Calculated properties

a-HfO₂ (6.7 OH/nm²), H2O adsorbed on a full inhibitor layer of isopropanol (bound by iPrOH + OH* → C3H7O* + H2O; 5.0 per nm²), supercell area 1.19 nm², p_gas = 10 Pa by transition-state theory on optB88-vdW//r2SCAN+rVV10 (remark: r2SCAN+rVV10 missed its lab check on layers' densities and losses; one patch of a glass that a learned potential made) → log10(equilibrium coverage) of the molecularly adsorbed species at 250 °C, as a fraction of sites and with reactions neglected -4.9
bare TiN(100), reaction ZrCp(NMe2)3 → Zr(C5H5)(NMe2)2* + NMe2* (ZrCp(NMe2)3 = (cyclopentadienyl)tris(dimethylamido)zirconium) at a full inhibitor layer of aniline (bound by aniline → C6H6N* + ½ H2; 4.5 per nm²), less one molecule per cell,, 1.78 nm² cell by optB88-vdW//r2SCAN+rVV10 (remark: not checked against measurements) → apparent activation energy relative to the separated reactants 0.84 eV, activation barrier relative to the adsorbed state 1.88 eV, inhibitor-induced shift in transition-state energy (inhibited minus uninhibited surface, each at its best site) 2.27 eV, ΔE_rxn (separated reactants → adsorbed products) -0.73 eV
Al₂O₃ (amorphous, 7.2 surface F per nm²), reaction Mo(PhEt)2 → Mo(PhEt)* + PhEt (Mo(PhEt)2 = bis(ethylbenzene)molybdenum), supercell area 2.22 nm², p_gas = 10 Pa by transition-state theory on optB88-vdW//r2SCAN+rVV10 (remark: r2SCAN+rVV10 missed its lab check on sticking probabilities; a higher saddle may lie on the way; a lower path may exist; a structure isn't fully relaxed; one patch of a glass that a learned potential made; the saddle covers only part of the step; the slab has a lower form) → log10 of the reaction probability per impingement at T = 250 °C -12.6
chlorine-functionalized SiO₂(101) in the α-cristobalite phase with 4.9 Cl per nm², reaction Cl* + HfCp(NMe2)3 → NMe2* + Hf(C5H5)Cl(NMe2)2 (HfCp(NMe2)3 = (cyclopentadienyl)tris(dimethylamido)hafnium), supercell area 1.63 nm², p_gas = 10 Pa by transition-state theory on r2SCAN+rVV10 (remark: this method missed its lab check on sticking probabilities; a lower path may exist) → Arrhenius parameter Ea for the rate constant from the adsorbed state at 250 °C 0.88 eV, log10 of the first-order pre-exponential factor for reaction of the adsorbed species in s⁻¹ at 250 °C 10.4, log10(k/s⁻¹) from the adsorbed state at 250 °C 1.9, log10 of the rate constant of the reverse reaction in s⁻¹ at 250 °C -5.7, log10 of the reaction probability per impingement at T = 250 °C -11.5
Ru(0001) (clean surface), reaction Hf(NMe2)4 → Hf(NMe2)3* + NMe2* (Hf(NMe2)4 = tetrakis(dimethylamido)hafnium) at a full inhibitor layer of butylsilane (bound by SiH3(nBu) → SiC4H10* + H2; 6.3 per nm²), less one molecule per cell,, lateral cell area: 1.57 nm² by r2SCAN+rVV10 (remark: not checked against measurements; a surface atom is drawn up, over an unknown barrier; from a constrained structure, not a true saddle; the reference layer relaxed to a lower form) → apparent activation energy relative to the separated reactants 5.90 eV, activation barrier relative to the adsorbed state 6.52 eV, inhibitor-induced shift in transition-state energy (inhibited minus uninhibited surface, each at its best site) 9.09 eV
W(110) (clean surface), reaction [C6H5N]H* + MoO2(acac)2 → [C6H5N]MoO2(acac)* + Hacac (MoO2(acac)2 = bis(acetylacetonato)dioxomolybdenum) at a full inhibitor layer of aniline (bound by aniline → C6H6N* + ½ H2; 2.7 per nm²), supercell area 1.48 nm², p_gas = 10 Pa by transition-state theory on optB88-vdW//r2SCAN+rVV10 (remark: not checked against measurements; from a constrained structure, not a true saddle; with estimated vibrations) → lg(r_net / s⁻¹) per site, competing pathways excluded, T = 150 °C -6.0, lg(r_net / s⁻¹) per site, competing pathways excluded, T = 250 °C -2.4, lg(r_net / s⁻¹) per site, competing pathways excluded, T = 350 °C 0.1
2×1 reconstruction of Si(100) with one NH₂ and one H coadsorbed on each dimer and NH₂ at the same end of every dimer in a row, reaction N-H* + Hf(NEtMe)4 → N-Hf(NEtMe)3* + HNEtMe (Hf(NEtMe)4 = tetrakis(ethylmethylamido)hafnium), supercell area 1.18 nm², p_gas = 10 Pa by transition-state theory on ωB97M-V//r2SCAN+rVV10 (remark: r2SCAN+rVV10 missed its lab check on sticking probabilities; crowded by its periodic images) → lg(r_net / s⁻¹) per site, competing pathways excluded, T = 150 °C 3.4, lg(r_net / s⁻¹) per site, competing pathways excluded, T = 250 °C 1.9, lg(r_net / s⁻¹) per site, competing pathways excluded, T = 350 °C 0.8, lg(r_net / s⁻¹) per site, competing pathways excluded, T = 450 °C 0.0
Mo(110) (clean surface), bis(cyclopentadienyl)dimethylhafnium adsorbed, lateral cell area: 1.12 nm² by optB88-vdW//r2SCAN+rVV10 (remark: not checked against measurements; the adsorbed molecule has a nearly broken bond) → non-dissociative adsorption energy (negative if bound) -1.63 eV